| formula | symmetry | case | theory | result |
|---|---|---|---|---|
| NaAgCl6 | P-1 | S substituting for Cl (3-fold site), 1 in 24 | rVV10 | net spin moment of the cell 1 μB; largest spin moment on one atom 0.587 μB |
| Pd3V2S8 | P-3m1 | - | HSE06+D3 | calculated band gap 2.1 eV |